Calculated properties

Q: What does HSE06 give for AgYScAl [No. 216] (using the MgYScAl cell parameters)?
A: The density of states within about 0.2 eV of the Fermi energy is 0.489 states/eV per atom and the mean Fermi velocity ⟨v$_{F}$⟩ is 4.269 10⁵ m/s.

Q: What does PET-OMat-S+D3(BJ) (machine-learned potential) give for KBaSb [No. 216]?
A: The heat of formation is -0.74 eV/atom.

Q: What does r2SCAN give for LiCdPO4 [I-4]?
A: The static dielectric constant κ is 6.0.

Task: estimate the r2SCAN result for Ru$_{5}$Pt$_{3}$ [No. 38].
Answer: heat of formation 0.07 eV/atom

Q: What does rVV10 give for HgP2 [P63/mmc]?
A: The lattice constant a is 3.328 Å, the cell parameter along the c axis is 14.89 Å, the D$_{calc}$ is 6.107 g/cc, the ⟨d$_{NN}$⟩ is 2.633 Å, the shortest P–X distance (X in the first shell) is 2.286 Å and the longest P bond length in the first coordination shell is 2.286 Å.

Q: What does LDA give for In2Al3N4Sb [R3m]?
A: The density of states within about 0.2 eV of the Fermi energy is 0.108 states/eV per atom.

Task: estimate the PBEsol result for Fr5CuO2Te [P4/mmm] (remark: without LO-TO splitting).
Answer: highest Γ-point phonon frequency 603 cm-1

Q: What does HSE06+D3(BJ) give for Lu$_{3}$BiO$_{4}$Br$_{4}$ [No. 107]?
A: The computed band-gap energy is 4.20 eV.

Task: estimate the r2SCAN result for TiAgAl$_{2}$ [No. 187].
Answer: lattice constant a 2.896 Å, cell parameter along the c axis 8.965 Å, D$_{calc}$ 5.349 g/cc and ⟨d$_{NN}$⟩ 2.792 Å

Task: estimate the r2SCAN+rVV10 result for WPdNi$_{4}$ [No. 216].
Answer: density of states within about 0.2 eV of the Fermi energy 0.784 states/eV per atom

Q: What does SevenNet-0 (machine-learned potential) give for ordered Sc$_{0.25}$In$_{0.5}$Ga$_{0.25}$N [No. 25] (remark: without LO-TO splitting)?
A: The highest Γ-point phonon frequency is 532 cm-1.

Q: What does PBEsol give for MgCuAgHfTe$_{4}$ [No. 82] (remark: doubtful)?
A: The static dielectric constant κ is 11.8.